At the r2SCAN, on the structure from r2SCAN, of the electrons alone, at long wavelengths level, Th2N2Te in I4/mmm shows a n_r2SCAN of 2.914 and a birefringence Δn (r2SCAN) of 0.218.